DFT results

| compound | space group | case | method | remark | result |
|---|---|---|---|---|---|
| Hf3Si2 | P4/mbm | r2SCAN structure | PBEsol + Boltzmann transport with a constant mean free path | the same calculation in r2SCAN missed its lab check; a component's sign depends on the scattering that is assumed | low-field Hall coefficient R0 for H ∥ a at T = 295 K 1.67 ×10⁻¹⁰ m³/C; ordinary Hall coefficient R0 in the low-field limit (T = 295 K, H ∥ c, negative for electrons) 1.49 ×10⁻¹⁰ m³/C; directionally averaged low-field Hall coefficient R0 at T = 295 K 1.61 ×10⁻¹⁰ m³/C |
| RhB | P63/mmc | r2SCAN structure | r2SCAN + Boltzmann transport with a constant relaxation time | this method missed its lab check on Hall coefficients for a constant mean free path; a component's sign depends on the scattering that is assumed | low-field Hall coefficient R0 for H ∥ a at T = 295 K 3.11 ×10⁻¹⁰ m³/C; ordinary Hall coefficient R0 in the low-field limit (T = 295 K, H ∥ c, negative for electrons) 0.654 ×10⁻¹⁰ m³/C; directionally averaged low-field Hall coefficient R0 at T = 295 K 2.29 ×10⁻¹⁰ m³/C |
| orthorhombic Y3Ge5 | - | geometry optimized at the r²SCAN level, axis convention a < c < b | r2SCAN+SOC + Boltzmann transport with a constant relaxation time | the same calculation in r2SCAN missed its lab check on Hall coefficients for a constant mean free path; a component's sign depends on the scattering that is assumed; so anisotropic that a polycrystal's value can lie far from the mean | low-field Hall coefficient R0 for H ∥ a at T = 295 K 1.22 ×10⁻¹⁰ m³/C; ordinary low-field Hall coefficient RH for B ∥ b at 295 K (negative for electrons) -0.701 ×10⁻¹⁰ m³/C; ordinary Hall coefficient R0 in the low-field limit (T = 295 K, H ∥ c, negative for electrons) 8.77 ×10⁻¹⁰ m³/C; directionally averaged low-field Hall coefficient R0 at T = 295 K 3.10 ×10⁻¹⁰ m³/C |
| C11b Hf2Cu | - | DFT-r2SCAN optimised crystal structure | PBEsol + Boltzmann transport with a constant mean free path | the same calculation in r2SCAN missed its lab check; a component's sign depends on the scattering that is assumed | low-field Hall coefficient R0 for H ∥ a at T = 295 K -4.98 ×10⁻¹⁰ m³/C; ordinary Hall coefficient R0 in the low-field limit (T = 295 K, H ∥ c, negative for electrons) -2.00 ×10⁻¹⁰ m³/C; directionally averaged low-field Hall coefficient R0 at T = 295 K -3.98 ×10⁻¹⁰ m³/C |